HSE06 run on AgAlSTe (No. 9) finished: volume = 25.7 Å^3/atom